an As vacancy with added F near the interface of Al2O3 on cation-terminated In0.5Ga0.5As(001), 2.0 Å into the In0.5Ga0.5As from interface 1, the upper cation-terminated (001) face of In0.5Ga0.5As against Al2O3
functional: r2SCAN
remark: one site in one model; one charge is only metastable; its depth differs with its charge; the same calculation in HSE06 missed its lab check
ε(+1/0) − E_VBM, In0.5Ga0.5As: -0.22 eV